{"formula": "clean Cu(111) surface", "case": "surface Cu atom (bonded to 9 Cu, and to Zr of the adsorbate; 0.3 Å below the adsorbate-free surface's top heavy atom) beside intact adsorbed ZrI4, areal coverage of 1.14 per square nanometer", "xc": "r²SCAN+rVV10", "minimum Cu–Cu bond length [Å]": 2.36, "maximum bond distance r_max(Cu–Cu) [Å]": 2.54, "Cu(surface)-Zr(adsorbate) bond distance [Å]": 2.40}